First-principles data

| formula | system | functional | remark | axial hyperfine parameter b of ⁹¹Zr (defined by A∥ = a + 2b) [MHz] |
|---|---|---|---|---|
| monoclinic zirconium(IV) oxide | hydrogen–yttrium complex (Hᵢ–Y_Zr), charge +1, spin 1/2, about C1 symmetry, nucleus: Zr with 7 O at 2.08 to 2.19 Å, 2.08 Å from the atom with the most spin | r2SCAN on HSE06 geometries | a lower, rearranged state exists; the isotropic part lacks core polarization; in a test radical the isotropic part was over 25% off the all-electron value | -0.72 |